Calculated properties

1. interstitial O in amorphous Ga-Zn-O with an Ga/Zn atomic ratio of 1/2, at a site where it rests at charge 0 as a peroxide ion, with O bonded to Zn at 1.97 Å, Ga at 2.21 Å, Zn at 2.24 Å, and O bonded to Zn at 1.93 Å, Zn at 2.00 Å: HISS (remark: a learned potential made the glass; not checked against measurements, and a related check on crystals missed; a single hole may be bound too weakly; one site in one model; includes a lasting rearrangement of the glass; a lower form of another sort isn't counted) (-1/-2) CTL below the CBM 2.60 eV, (-1/-2) CTL above the VBM 1.09 eV
2. self-trapped holes (a peroxide at charge +2) in amorphous In-Zn oxide (In:Zn = 5:1), avg. of sites at the VB top: HISS (remark: a learned potential made the glass; not checked against measurements, and a related check on crystals missed) (+2/0) CTL below the CBM 1.35 eV, (+2/0) CTL above the VBM 1.45 eV
3. H interstitial in 3:1:2 (In:Al:Zn) amorphous In-Al-Zn oxide, sample #1, 154 atoms: HSE06 (relaxed in HSE06) (remark: a learned potential made the glass; not checked against measurements; the RPA puts such levels lower in energy) E_CBM − ε(+1/-1) for the lowest-energy site at each q (hydride only at q = -1) -0.85 eV, depth of the thermodynamic transition level ε(+1/-1) below the CBM, using the most stable site for each charge -0.50 eV
4. substitutional H on an O site in amorphous indium lanthanum oxide (In/La = 5/1), site-averaged: DFT-r2SCAN (remark: a learned potential made the glass; not checked against measurements; the RPA puts such levels lower in energy; some of its traps are shallow in r2SCAN, and may ionise in a larger cell) (+1/-1) CTL below the CBM -0.95 eV, position of the +1/-1 charge-state transition below the conduction band bottom, once each charge state has taken any downhill hop -1.05 eV
5. single O2 molecule in an interstitial position in low-density (4.75 g/cm³) amorphous InGaZnO4, averaged over sites lining the voids: HISS (remark: a learned potential made the glass; not checked against measurements, and a related check on crystals missed) (0/-2) CTL below the CBM 0.60 eV, (0/-1) CTL below the CBM 0.91 eV, (-1/-2) CTL below the CBM 0.28 eV
6. O interstitial in 2:1:3 (In:Ga:Zn) amorphous In-Ga-Zn oxide, at a site where it rests at charge 0 as a peroxide ion, with O bonded to Zn at 2.01 Å, Ga at 2.13 Å, Zn at 2.39 Å, and O bonded to Zn at 1.98 Å, Zn at 2.09 Å, In at 2.50 Å: HSE06 (relaxed in HSE06) (remark: a learned potential made the glass; not checked against measurements, and a related check on crystals missed; the RPA puts such levels lower in energy; one site in one model; includes a lasting rearrangement of the glass) (0/-2) CTL below the CBM 0.42 eV
7. one F atom replacing one O atom in amorphous Ga-Zn oxide (Ga:Zn atomic ratio 1:1), O site originally coordinated by two Ga at 1.83 and 1.84 Å and one Zn at 1.98 Å: DFT-r2SCAN (remark: a learned potential made the glass; not checked against measurements; one site in one model; one of its charges may have a lower form; includes a lasting rearrangement of the glass) (+1/-1) CTL below the CBM -0.42 eV
8. interstitial H in amorphous In2O3 (in cells of 150 atoms), sample #2, 150 atoms: DD-PBE0 (remark: a learned potential made the glass; not checked against measurements) E_CBM − ε(+1/-1) for the lowest-energy site at each q (hydride only at q = -1) -1.24 eV, depth of the thermodynamic transition level ε(+1/-1) below the CBM, using the most stable site for each charge -1.12 eV
9. m-hafnia, zirconium at the hafnium position: DD-RSH-CAM (remark: less sure for a partly filled d or f shell; a charge may not be stable) (-1/-2) CTL below the CBM 0.22 eV
10. interstitial H in amorphous In-Sn-O with an In/Sn atomic ratio of 5/1, sample #1, 155 atoms: DD-PBE0 (remark: a learned potential made the glass; not checked against measurements) E_CBM − ε(+1/-1) for the lowest-energy site at each q (hydride only at q = -1) -1.24 eV, depth of the thermodynamic transition level ε(+1/-1) below the CBM, using the most stable site for each charge -0.93 eV
11. GeSi3 (P-4m2, tetragonal), manganese interstitial, ordered alloy: DD-RSH-CAM (remark: a lower state may be missing; a less sure level; may be too deep; less sure for a partly filled d or f shell; this method missed its lab check) (+2/+1) CTL below the CBM 0.21 eV
12. O interstitial in 5:1:6 (In:Ga:Zn) amorphous In-Ga-Zn oxide, at a site where it rests at charge 0 as a peroxide ion, with O bonded to In at 2.17 Å, Zn at 2.21 Å, In at 2.55 Å, and O bonded to In at 2.13 Å, In at 2.38 Å, In at 2.41 Å: HISS (remark: a learned potential made the glass; not checked against measurements, and a related check on crystals missed; a single hole may be bound too weakly; one site in one model; a lower form of another sort isn't counted) (-1/-2) CTL below the CBM 1.86 eV, (-1/-2) CTL above the VBM 1.09 eV